Simulation summary

Compound; Case; Method; Remark; Highest zone-center phonon frequency [cm⁻¹]
cubic antiperovskite Ca3SnO; +1.5% biaxial strain in the (001) plane; MACE-MPA-0+D3(BJ) (machine-learned potential); without LO-TO splitting; 304